r²SCAN molecular dynamics predicts that the recoil ejection of B from the surface of monolayer hexagonal BN (h-BN), freestanding (cell 4.06 nm², 0 K, highest B in the slab (3 B-N bonds to the surface) recoiling with 21.0 eV at 25° from the outward normal, azimuth random and open, single trajectory) has an out-of-plane kinetic energy of the boron atom at 38.08 fs of 1.21 eV and an out-of-plane kinetic energy of the boron atom at 50.62 fs of 0.87 eV.

DFT (r2SCAN) gives a pair made of hydrogen in an interstitial position and titanium at the hafnium position in o-hafnia (space group #29) (charge 0, C1 symmetry, atom: the defect's H, with 1 O, 1 Ti and 1 Hf as neighbours) a highest single-atom vibrational wavenumber with all other atoms frozen of 3520 cm^-1, a middle principal Einstein frequency of the atom with the rest of the lattice held fixed of 871 cm^-1 and a single-atom vibrational frequency in the softest direction with all other atoms frozen of 746 cm^-1.

r²SCAN+rVV10 predicts that a coherently strained Cu film on bare cubic TaN(100) (remark: this method missed its lab check on wetting; includes a change of the substrate itself; a soft, vacancy-free slab, unlike the real crystal) has an energy change per atom on transferring metal from its unstrained bulk to monolayer 3 of 0.30 eV.

DFT (r2SCAN) gives Ir on Si's site in zinc-blende SiGe (space group F-43m) (an ordered alloy, net spin 0 μB at charge +1 and 1 μB at charge 0) (remark: such values missed their lab check) an emission FWHM at 0 K for electron capture in charge state +1 of 0.02 eV and a free-to-bound emission linewidth at 0 K (hole capture in charge state 0) of 0.08 eV.

hybrid DFT (HSE06) predicts that a missing O atom near the SiO2-on-4H-SiC interface on the polar faces (model 3) (2.7 Å into the amorphous SiO2 from interface 1, the Si face, (0001), of 4H-SiC against SiO2, at a site bonded to 2 Si, Fermi level at the VBM of 4H-SiC, against O2 molecules) (remark: one site in one model; not checked against measurements) has a formation energy, charge state +2 of 3.88 eV, a formation energy, charge state +1 of 5.14 eV and a formation energy, charge state 0 of 5.21 eV.

HSE06 on HSE06+D3(BJ) geometries gives a Hf atom (bonded to 1 H at 1.87 Å and 6 O at 2.03 to 2.51 Å; bonded to the added H; 2.7 Å into the amorphous HfO2 from the interface) at interstitial H (charge -1; 1.2 Å into the amorphous HfO2 from the interface) in a stack of HfO2 (amorphous) on WSe2 (monolayer) (remark: one small model of the interface) a Hf IAO charge (ground state) of 1.40 e.

r²SCAN+rVV10 gives zinc blende AlN with Li on 4.17% of the cation sites and Si on 8.33% of the cation sites (stress-free, one quasi-random Al42Si4Li2N48 cell) (remark: not checked against measurements) a unit-cell edge length a of 4.354 Å.

LAK on r²SCAN geometries predicts that an O atom (bonded to 1 Ga and 2 Zn at 1.89 to 1.95 Å) in amorphous Ga-Zn-O with Ga:Zn = 5:1 (sample 3, generated by quenching, no defect introduced) (remark: such values missed their lab check; a learned potential made the glass) has a ¹⁷O quadrupole coupling C_Q (eQV_zz/h) of 3.11 MHz.